{"formula": "C4H10Cl2N6O4Zn", "sg": "P21/c", "xc": "r2SCAN+rVV10", "zinc electric field gradient (V_zz) [×10²¹ V/m²]": -4.32, "EFG asymmetry parameter η at the Zn site": 0.91, "Zn NQCC (absolute value) [MHz]": 12.8, "max. NQR freq. (Zn) [MHz]": 3.42, "chlorine electric field gradient (V_zz) [×10²¹ V/m²]": 3.24, "EFG asymmetry parameter η at the Cl site": 0.52}
{"formula": "MgZn2S3", "sg": "Cmc21, no. 36", "xc": "r²SCAN", "magnesium electric field gradient (V_zz) [×10²¹ V/m²]": 0.121, "EFG asymmetry parameter η at the Mg site": 0.09, "Mg NQCC (absolute value) [MHz]": 0.580, "max. NQR freq. (Mg) [MHz]": 0.174, "zinc electric field gradient (V_zz) [×10²¹ V/m²]": 0.092, "EFG asymmetry parameter η at the Zn site": 0.38}